Calculated properties

Crystal  Space group  System  Functional  Remark  Result
CrN4Ti2Zr  P4/mmm, #123  neutral Ti antisite on the Zr site, 32-atom cell, chemical potentials of the pure elements  AM05  doubtful: it includes the strain energy of another functional's geometry  energy of formation -0.1 eV
Ag2KSbSe4  I-42m, #121  neutral vacant K site, 32-atom cell, chemical potentials of the pure elements  PET-OMAD-S (machine-learned potential)  -  energy of formation 2.8 eV
AgAl4Pt3Sr2  P-4m2, #115  La dopant on a Sr site, site fraction 1/8  HSE06 hybrid DFT  -  density of states within about 0.4 eV of the Fermi energy 0.457 states/eV per atom
In2Ti3  -  (10-11) film, parent-cubic {411} orientation, thickness of about 8 Å, with replacement of the outermost indium by aluminum  DFT-LDA  -  density of states within about 0.2 eV of the Fermi energy 1.353 states/eV per atom; DOS spin polarization near EF -2.01 %; highest spin magnetic moment among all atomic sites 0.977 Bohr magnetons
Cr2V  Cmcm, #63  -  DFT (PBEsol)  -  density of states within about 0.2 eV of the Fermi energy 0.534 states/eV per atom
La3Zn2  I4/mmm, #139  (101) slab, 11.0 Å thick film  DFT (PBEsol)  -  electron work function 3.3 eV
CrB-type yttrium monosilicide  -  (001) slab, 22.8 Å thick film  HSE06 hybrid DFT  -  electron work function 3.1 eV
Ca3Y3P3TeS2  Cm  -  HSE06 hybrid DFT  -  Debye temperature (elastic) 391.4 K